Calculated properties

Compound & System & Method & Remark & Shortest P-Co distance from the solute [Å] & Shortest P-Ta distance from the solute [Å] & Shortest P-Si distance from the solute [Å] & Bader charge of the P solute [e] & Voronoi volume of the P solute [Å³] \\
\hline
P in place of Co at the CoSi(001) (B20)/TaN(0001) (WC-type, Ta-terminated) coincidence interface & most stable site, one solute atom per 1.54 nm², matched at 8:21 surface cells, rotated by 0°, TaN strained by -0.5% and -1.5% & r²SCAN & an idealized interface, with no sites tried inside the TaN; r2SCAN probably overstates its magnetism; a lower, rearranged form isn't counted; the host has moments that may be an artifact; the interface was relaxed in a higher electronic state & 2.21 & 2.41 & 2.46 & -0.96 & 12.9 \\